Calculated properties

r2SCAN+U run on Fe3VSb2(PO4)6 in P1 finished: sizes of spin moments (with spin-orbit coupling, V) = 1.54 μB, net spin moment (with spin-orbit coupling) = 3.00 μB per formula unit
r2SCAN run on tetragonal SrRhIrGe2 in P4/nmm finished: shear modulus = 40.8 GPa, Young's modulus = 111 GPa, Poisson ratio = 0.36, density = 9.34 g/cm³, hydrostatic bulk modulus = 128 GPa, universal anisotropy index = 0.29
r2SCAN run on monoclinic Sr8Cu8O17 in C2/m finished: mean Bader charge (Sr) = 1.59 e, mean Bader charge (Cu) = 1.02 e, mean Bader charge (O) = -1.23 e
r2SCAN run on MgPt6Sb in Fm-3m, 121Sb Mössbauer spectrum finished: isomer shift against InSb (Sb) = 1.21 mm/s, quadrupole coupling (Sb) = 0.00 mm/s
r2SCAN run on hexagonal Cu4AuZn in P6/mmm finished: plasma frequency = 8.04 eV, rms Fermi velocity = 10.7 ×10⁵ m/s, resistivity times mean free path = 8.22 ×10⁻¹⁶ Ω m², lowest plasma frequency = 8.01 eV, highest plasma frequency = 8.11 eV, resistivity times mean free path along best axis = 7.73 ×10⁻¹⁶ Ω m²
r2SCAN+rVV10 run on tetragonal Zn2AlTe4 in P-42m finished: band centre from the Fermi level (filled shells, Te 5p) = -2.13 eV
r2SCAN run on orthorhombic YZn2In in Pmma (remark: elastically unstable) finished: density = 6.88 g/cm³
r2SCAN run on rhombohedral CaMgSc4S8 in R3m finished: mean Bader charge (Ca) = 1.52 e, mean Bader charge (Mg) = 1.71 e, mean Bader charge (Sc) = 1.90 e, mean Bader charge (S) = -1.35 e